Calculated properties

crystal  symmetry  system  method  remark  result
ditantalum silicide  I4/mcm, No. 140  unsupported (101) film with a thickness of 1.17 nm, made, 18 atomic layers, Ta termination top and bottom, bulk-truncated d12(Ta–Si) = 0.34 Å  PBEsol on rescaled r2SCAN geometries  not checked against measurements  formation energy per atom relative to the parent bulk crystal at 0 K 0.483 eV/atom; effective surface energy γ_eff at 0 K (excess energy per nominal area) 2.85 J m-2
OsAl  Pm-3m  free-standing 0.75 nm thick (100) film, 5 atomic layers, both faces Al-terminated  PBEsol on rescaled r2SCAN geometries  not checked against measurements  energy per atom relative to the bulk crystal at 0 K (excess atoms referenced to Al metal) 0.237 eV/atom; nominal-area surface energy γ (0 K, excess atoms at the chemical potential of bulk Al metal) 1.06 J m-2
Al3Ir  P6_3/mmc, No. 194  unsupported (0001) film with a thickness of 0.39 nm, made, 3 atomic planes thick, aluminum outermost on each side, initially 1.32 Å from the aluminum–iridium plane beneath  r2SCAN meta-GGA  not checked against measurements; magnetic here, unlike the bulk, perhaps spuriously  formation energy per atom relative to the parent bulk crystal at 0 K 0.856 eV/atom; effective surface energy γ_eff at 0 K (excess energy per nominal area) 1.74 J m-2
osmium monosilicide  Pm-3m, No. 221  free-standing [100] NW (diameter 0.57 nm), wire stoichiometry Os3Si3, 6 atoms in the 1D unit cell  PBEsol on rescaled r2SCAN geometries  not checked against measurements  formation energy per atom relative to the parent bulk crystal at 0 K 1.624 eV/atom; effective surface energy γ_eff at 0 K (excess energy per nominal area) 2.95 J m-2
Pt2Al3  P-3m1, No. 164  free-standing [0001] NW (diameter 0.44 nm), wire stoichiometry Al3Pt2, 5 atoms in the 1D unit cell  r2SCAN meta-GGA  not checked against measurements  formation energy per atom relative to the parent bulk crystal at 0 K 1.587 eV/atom; effective surface energy γ_eff at 0 K (excess energy per nominal area) 1.76 J m-2
Pd2Al3  P-3m1, No. 164  unsupported (10-10) film with a thickness of 0.44 nm, made, 4 atomic layers, symmetric Al termination  RPBE on rescaled r2SCAN geometries  not checked against measurements  energy per atom relative to the bulk crystal at 0 K (excess atoms referenced to Al metal) 0.545 eV/atom; nominal-area surface energy γ (0 K, excess atoms at the chemical potential of bulk Al metal) 1.17 J m-2
rhenium  P6_3/mmc, No. 194  free-standing [2-1-10] NW (diameter 0.74 nm), 8 atoms per unit cell  PBEsol on rescaled r2SCAN geometries  not checked against measurements; partly reconstructed from the ideal cut  formation energy per atom relative to the parent bulk crystal at 0 K 1.866 eV/atom; effective surface energy γ_eff at 0 K (excess energy per nominal area) 3.77 J m-2
Ni  Fm-3m  free-standing 0.48 nm diameter [100] nanowire, 6 atoms per repeat  RPBE on rescaled PBEsol geometries  not checked against measurements  formation energy per atom relative to the parent bulk crystal at 0 K 1.249 eV/atom; effective surface energy γ_eff at 0 K (excess energy per nominal area) 2.19 J m-2
hafnium disilicide  Cmcm, No. 63  free-standing [100] NW (diameter 1.48 nm), wire stoichiometry Hf13Si26, 39 atoms in the 1D unit cell  r2SCAN meta-GGA  not checked against measurements; partly reconstructed from the ideal cut  formation energy per atom relative to the parent bulk crystal at 0 K 0.487 eV/atom; effective surface energy γ_eff at 0 K (excess energy per nominal area) 1.79 J m-2
Al3Hf  I4/mmm, No. 139  unsupported (001) film with a thickness of 1.11 nm, made, D022-ordered, 5-monolayer slab, Al termination at both surfaces  PBEsol on rescaled r2SCAN geometries  not checked against measurements  energy per atom relative to the bulk crystal at 0 K (excess atoms referenced to Al metal) 0.265 eV/atom; nominal-area surface energy γ (0 K, excess atoms at the chemical potential of bulk Al metal) 1.39 J m-2
rhodium silicide  Pnma, No. 62  unsupported (010) film with a thickness of 0.93 nm, made, 6-layer slab  RPBE on rescaled r2SCAN geometries  not checked against measurements  formation energy per atom relative to the parent bulk crystal at 0 K 0.286 eV/atom; effective surface energy γ_eff at 0 K (excess energy per nominal area) 1.52 J m-2
palladium monosilicide  Pnma, No. 62  free-standing [001] NW (diameter 0.86 nm), wire stoichiometry Pd12Si12, 24 atoms in the 1D unit cell  RPBE on rescaled r2SCAN geometries  not checked against measurements; partly reconstructed from the ideal cut  formation energy per atom relative to the parent bulk crystal at 0 K 0.507 eV/atom; effective surface energy γ_eff at 0 K (excess energy per nominal area) 1.15 J m-2